Calculated properties

According to r2SCAN+U, CoCaF4 (I4/mcm) (remark: elastically unstable) has a crystal density of 3.92 g/cm3.
At the r2SCAN meta-GGA level, IrRhMg6Sr2 (Fm-3m) shows a crystal density of 3.97 g/cm3.
At the r2SCAN+U level, V3MgO4F4 (Pm) shows a crystal density of 3.77 g/cm3.
According to r2SCAN+rVV10, C15H13N3 (P-1) has a crystal density of 1.35 g/cm3.
According to r2SCAN+U, V2O4F (Cc) has a crystal density of 3.09 g/cm3.
According to r2SCAN+U, FeAg3F7 (Cmmm) has a crystal density of 5.47 g/cm3.
At the r2SCAN meta-GGA level, RbAlS2O8 (P-3m1) shows a crystal density of 2.93 g/cm3.
According to r2SCAN meta-GGA, AgMnOS (P4/nmm) has a crystal density of 5.40 g/cm3.
According to r2SCAN meta-GGA, FeCaN3 (Cmcm) has a crystal density of 3.60 g/cm3.
According to r2SCAN+rVV10, BaSb2F8 (C2/m) has a crystal density of 5.22 g/cm3.
According to r2SCAN+rVV10, C10H12Co2N2O10 (P21/c) has a crystal density of 2.07 g/cm3.
At the r2SCAN+rVV10 level, Ga3Ba12O4 (Im-3) shows a crystal density of 5.03 g/cm3.
According to r2SCAN meta-GGA, ZrTi2Co9 (R-3m) has a crystal density of 7.89 g/cm3.
According to r2SCAN meta-GGA, AlZnAgMg (F-43m) (remark: elastically unstable) has a crystal density of 5.65 g/cm3.
At the r2SCAN meta-GGA level, Ag2Mg(SeO3)2 (C2/m) (remark: elastically unstable) shows a crystal density of 5.73 g/cm3.
At the r2SCAN meta-GGA level, AuCo2La6 (Immm) shows a crystal density of 7.57 g/cm3.
At the r2SCAN meta-GGA level, SnAgSeF (P4/nmm) shows a crystal density of 6.90 g/cm3.
At the r2SCAN meta-GGA level, MoMnSr2N4 (Pmmn) (remark: elastically unstable) shows a crystal density of 4.99 g/cm3.
At the r2SCAN meta-GGA level, PdSrO3 (C2221) shows a crystal density of 6.19 g/cm3.
According to r2SCAN meta-GGA, GaPd3Ba4 (Pmm2) has a crystal density of 6.03 g/cm3.
At the r2SCAN meta-GGA level, Sn3CuTi5 (P63/mcm) shows a crystal density of 6.82 g/cm3.
According to r2SCAN meta-GGA, Ba2In3Ga5 (P-4m2) has a crystal density of 6.32 g/cm3.
At the r2SCAN meta-GGA level, ZnSr3 (Cmcm) shows a crystal density of 3.12 g/cm3.
At the r2SCAN meta-GGA level, InAgSe2 (R-3m) shows a crystal density of 7.00 g/cm3. When InAgSe2 (chalcopyrite, I-42d) is measured, the density is 5.81 g/cm³ (X-ray).